{"formula": "RbAg3Te2", "sg": "P-1, No. 2", "xc": "HISS", "calculated width of the largest electronic gap close to EF [eV]": 1.319, "calculated E_LUMO − E_HOMO [eV]": 1.319}
{"formula": "Nb3W", "sg": "R-3m, No. 166", "case": "neutral Nb vacancy, 32-atom supercell", "xc": "OFR2", "density of electronic states g(E) within roughly 0.4 eV on either side of the Fermi level [states/eV per atom]": 1.078}
{"formula": "ZnGa2S2Te2", "sg": "P1, No. 1", "xc": "DFT-r2SCAN", "bulk modulus K [GPa]": 43}
{"formula": "MoPt3Cu2", "sg": "P4/mmm, No. 123", "xc": "r2SCAN+SOC", "remark": "doubtful: it includes the strain energy of another functional's geometry", "formation energy from the elements [eV atom⁻¹]": -0.2}
{"formula": "LaCuZnGa2", "sg": "I-4m2", "xc": "DFT-r2SCAN", "lattice constant a [Å]": 4.287, "lattice constant c [Å]": 10.30}
{"formula": "Mg4Pt2PdIn", "sg": "C2/m, No. 12", "xc": "AM05", "density of electronic states g(E) within roughly 0.4 eV on either side of the Fermi level [states/eV per atom]": 0.291}
{"formula": "Ba3Sr2Al5Sn", "sg": "P-6m2, No. 187", "case": "neutral Sr vacancy, 33-atom supercell", "xc": "DFT-HSE06", "density of electronic states g(E) within roughly 0.4 eV on either side of the Fermi level [states/eV per atom]": 0.383}
{"formula": "Fe7Co", "sg": "P-6m2", "case": "(11-20) surface, 6.1 Å film", "xc": "EAM (force field)", "surface formation energy [J m-2]": 1.7}
{"formula": "Heusler HfNi2Al", "sg": "Fm-3m", "case": "(110) surface, 4.3 Å film", "xc": "PBEsol+DMFT", "maximum dynamically screened moment of a d shell in the paramagnetic state [Bohr magnetons]": 0.046, "largest instantaneous d-shell magnetic moment [Bohr magnetons]": 1.007, "quasiparticle mass enhancement": 1.084}
{"formula": "TiCrAlC", "sg": "P-6m2, No. 187", "xc": "MACE-MPA-0 (machine-learned potential)", "remark": "without LO-TO splitting", "highest-frequency Γ mode without LO–TO splitting [cm-1]": 578}
{"formula": "AgAl6", "sg": "R-3m, No. 166", "xc": "DFT-HSE06", "density of electronic states g(E) within roughly 0.4 eV on either side of the Fermi level [states/eV per atom]": 0.290}
{"formula": "CoOsF6", "sg": "R-3", "xc": "vdW-DF2", "maximum atom-resolved spin moment [Bohr magnetons]": 2.511}